Calculated properties

oxygen on the (111) face of rhodium subjected to +1.5% strain; the mean of r2SCAN and BEEF-vdW; ΔE_ads(O, θ = 1/4 ML) -1.98 eV; differential O adsorption energy from 1/4 to 1/2 ML -1.63 eV; differential adsorption energy of oxygen on going from 1/2 to 1 monolayer -0.91 eV; work function shift at 1/4 ML coverage 0.52 eV; perpendicular O vibrational frequency at 1/4 ML 447 1/cm; energy of surface–subsurface layer interchange in the presence of chemisorbed O 0.00 eV per atom
oxygen on the (0001) face of hafnium subjected to -2% strain; RPA (VASP, free layers: 2, k points: 12, layers: 4); differential adsorption energy of oxygen on going from 1/2 to 1 monolayer -5.05 eV
FH2Si–F bond activation via Al(OH) insertion; CCSD(T) at the basis limit; BE of the complex 10.28 kJ/mol; ΔE‡ for insertion 74.93 kJ/mol; E(products) − E(reactants) -87.96 kJ/mol
Sn for Si in the film (site 22, with 8 Ti and 2 Si as neighbours) at a contact of amorphous Ti0.50Si0.50 on Si, wide sample 4; r2SCAN; V_doped − V_undoped 6.14 Å3; residual energy following removal of the dopant impurity 0.0012 eV; abs(ΔV) remaining after removal of the dopant 0.16 Å3
Mo Σ7(123) grain boundary; LDA (SIESTA, unrelaxed, basis: single-ζ polarised, mesh ang: 24, reach ang: 9, transmission mesh ang: 90); specific resistance 0.693 fΩ m²
oxygen on a monolayer of Ru on Pt(111), after 7 L of O2 at 600 K; r2SCAN (VASP); adsorption energy of the last O atoms added -3.21 eV; mean Ead of atomic oxygen -3.22 eV
P for Si in plane 5 (site 1, with 4 Si as neighbours) at a contact of amorphous Hf0.50Si0.50 on Si, sample 2; r2SCAN (VASP, relaxed, force limit: 0.01, k points: 4, spin orbit: False); energy change on segregation from the bulk -0.3 eV; ΔΦBn -0.555 eV; V_doped − V_undoped 0.915 Å3
O* on +2.7%-strained Cu_ML/Rh/Cu(111); r2SCAN (our DFT code, free layers: 4, k points: 12, layers: 6); ΔE_ads(O, θ = 1/4 ML) -2.06 eV; differential O adsorption energy from 1/4 to 1/2 ML -0.7 eV
pathway for BF insertion into the H3Ge-OH bond; r2SCAN (PySCF, basis: jun-cc-pV(Q+d)Z); ΔE‡ for insertion -3.60 kJ/mol
O-decorated Σ17(530) boundary in Mo (interstitial position 1); r2SCAN (CP2K, on a learned potential's structure, transmission mesh ang: 130); specific resistance 0.952 fΩ m²
O–Si(IV)–O hop of tellurium around site 1 (∠Si–O–Si = 109° and 131°) in model C of amorphous SiO2; HSE06 (CP2K, on a learned potential's structure); defect formation energy relative to the atom in c-Si 0.28 eV
substitutional P on Si site 3 (6 Ti and 2 Si neighbors) in layer 1 of the a-Ti0.50Si0.50/Si interface (sample 11); HSE06 (VASP, unrelaxed, k points: 2, spin: True); energy change on segregation from the bulk -0.96 eV; ΔΦBn -0.075 eV